First-principles data

[HSE06] ferroelectric orthorhombic hafnium dioxide, Si dopant on a Hf site next to a Sr dopant on a Hf site: E_b (positive means attraction) for E_F = E_v + E_g/2 = 0.86 eV
[HSE06] arsenic(III) selenide in Pnma, orthorhombic, (201) slab, Se termination above As3Se3, from the bulk band edges: electron affinity = 4.28 eV
[r2SCAN with HSE06 band edges] NbFeSb in F-43m, Ge on Sb's site, in the growth that favours it most: defect formation energy ΔH_D,q (q = 0, E_F = E_V) = 1.24 eV, defect formation energy ΔH_D,q (q = -1, E_F = E_V) = 1.24 eV
[HSE06] IGZO in P2/m, monoclinic, H interstitial next to a H interstitial, atomically ordered alloy: spin magnetic moment in the +2 charge state = 0 Bohr magnetons
[r2SCAN with HSE06 band edges] CaBi2O4 in C2/m, monoclinic, H interstitial (remark: further charges may be stable): no. of unpaired e⁻ (charge +1) = 0.00, no. of unpaired e⁻ (charge 0) = 1
[r2SCAN with HSE06 band edges] melilite-type strontium zinc silicate, Si-on-Zn antisite (remark: further charges may be stable): PL FWHM (300 K, hole capture, initial charge 0) = 0.91 eV
[r2SCAN with HSE06 band edges] tetragonal LaVO4 in I41/amd, V on La's site: no. of unpaired e⁻ (charge +2) = 0.00, no. of unpaired e⁻ (charge +1) = 1, no. of unpaired e⁻ (charge 0) = 2, no. of unpaired e⁻ (charge -1) = 3
[r2SCAN] BaPtGe3 in I4mm, tetragonal, (001) slab, half a layer of Ba termination above Ge: work function = 2.22 eV
[HSE06] antimony(III) selenide in C2/m, monoclinic, Mg dopant on a Sb site, Wyckoff 4i, at 0.3 0 0.86 in direct coordinates: acceptor level (0/-) above E_v = 0.00 eV, acceptor level (0/-) below E_c = 0.83 eV
[r2SCAN with HSE06 band edges] MgGa2GeN4 in I-42m, tetragonal, C dopant on a N site, growth conditions giving the lowest defect formation energy: formation energy with the Fermi level at midgap = 2.55 eV
[r2SCAN+rVV10 with HSE06 band edges] Cu2HgSiTe3Se in Cm, monoclinic, Te-on-Se antisite, growth conditions giving the lowest defect formation energy: formation energy with the Fermi level at midgap = -0.03 eV
[r2SCAN with HSE06 band edges] In2TiO5 in Pnma, O vacancy, site 4c at 0.37 0.25 0.15, in the growth that favours it most: formation energy with the Fermi level at midgap = -1.44 eV
[DD-RSH-CAM] WOF4 in I4, N on O's site (remark: further charges may be stable): acceptor level (0/-) above E_v = 5.33 eV, acceptor level (0/-) below E_c = 3.71 eV
[r2SCAN] SrSnSi3O9 in P-6c2, hexagonal, (0001) slab, half a layer of SrSn termination above 3 O: surface energy γ = 1.71 J/m^2
[r2SCAN] LaMn2Si2B in P4/mmm, tetragonal, (100) slab, MnSi2 termination above LaMnB: work function = 4.98 eV
[HSE06] Al4GeO8 in C2/m, monoclinic, Al-on-Ge antisite (remark: further charges may be stable): acceptor level (0/-) above E_v = 1.08 eV, acceptor level (0/-) below E_c = 4.87 eV